compound	symmetry	system	method	remark	result
HfPtSi2	Pmn21	(010) surface, 17.1 Å film	DFT-r2SCAN	doubtful: it includes the strain energy of another functional's geometry	γ_surf 1.87 J m⁻²
rhombohedral MgZnO2	R-3m	(10-10) face, slab thickness = 3.5 Å	DFT (LDA)	-	electron affinity 4.59 eV
monoclinic BiSbN2F2	C2/c	neutral Sb-site vacancy (V_{Sb}), 24-atom cell, μ_i = μ_i(pure element)	PBE+D3	doubtful: it includes the strain energy of another functional's geometry	defect formation energy 8.11 eV
rhombohedral MgAl	R-3m	Ge-for-Al substitution (Ge_{Al}), substitution level 1/16	DFT-PBE	-	substitutional energy -0.16 eV